First-principles data

| Crystal | Symmetry | Case | Method | Remark | Result |
|---|---|---|---|---|---|
| ordered NbAs₀.₅P₀.₅ | Imm2, #44 | under +4.5% shear between [010] and [100] | DFT-PBEsol | doubtful | D(E) averaged from about 0.2 eV below to about 0.2 eV above E_F 0.174 states/eV per atom; average band velocity magnitude at E_F 3.048 10⁵ m/s |
| SiGe | P63mc | -4.5% biaxial strain in the (11-20) plane | DFT-PBEsol | - | softest optical mode frequency at q = 0 (negative if unstable) 42.92 cm-1 |
| BaSrMg4Bi4 | P-3m1 | - | GLLB-SC | - | directionally averaged hole effective mass (harmonic mean) 0.160 m0 |
| NiCo2S4 | Fd-3m | - | DFT-PBE | - | D(E) averaged from about 0.4 eV below to about 0.4 eV above E_F 0.539 states/eV per atom |
| TaNbC2 | Fd-3m | - | MACE-MPA-0 (machine-learned potential) | - | G_H 198.7 GPa; Young's modulus (Voigt–Reuss–Hill average) 503.6 GPa; maximum zone-centre phonon frequency ω_max of the modelled cell 676.9 cm-1; energy difference ΔE with respect to the P4/mmm ordered configuration -1.676 meV per atom |
| KLaTi₂O₆ | I-42m, #121 | - | DFT (r2SCAN) | doubtful: it includes the strain energy of another functional's geometry | enthalpy of formation -3.35 eV/atom |
| Sn₂Mo₂S₇Se | P3m1, #156 | uniaxial strain ε = +1.5% along [11-20] | DFT (LDA) | - | D(E) averaged from about 0.4 eV below to about 0.4 eV above E_F 0.209 states/eV per atom |
| Mg₂AsCl | P3m1, #156 | under biaxial strain of -2.4% in the (0001) plane | DFT-PBEsol | - | strain energy E_s 9.023 meV per atom; average in-plane stress (σ_xx + σ_yy)/2 (tensile > 0) -2.711 GPa |